First-principles data

Si(100)-(2×1), with one Cl on each dimer atom, surface Si atom (bonded to 3 Si, and to I of the adsorbate; 1.9 Å below the adsorbate-free surface's top heavy atom) beside reacted TiI4 (split into ClI3Ti (with Cl from the slab, with no bond to the surface) and I (on Si)), coverage 0.85 per nm² by r2SCAN+rVV10 (remark: other products may be lower) -> shortest bond length Si-Si 2.36 Å, longest bond length Si-Si 2.42 Å, bond length Si-I (to the adsorbate) 2.45 Å